Computed values

1. silanol-terminated SiO₂ (α-cristobalite, (101) face) with 4.9 single ≡Si–OH sites per nm², C atom (in a molecule with no bond to the surface; bonded to 3 F and C) of intact adsorbed CF3COOH, surface concentration Γ = 0.61 nm⁻²: r2SCAN on r2SCAN+rVV10 geometries Bader effective charge of carbon in the ground state 1.91 e, net Bader charge of the core-ionized carbon atom, core-hole charge included 0.94 e, number of electrons gained by the adsorbate on core-hole formation from Bader analysis, which overestimates the charge transfer 0.07